Formula, Symmetry, Case, Method, E(ε) − E(0) [meV per atom], Mean in-plane normal stress in the tension-positive convention [GPa]
cubic lithium hexahydridoplatinate(IV), Fm-3m, (001) plane strained biaxially by +3.6%, r²SCAN, 4.387, 2.221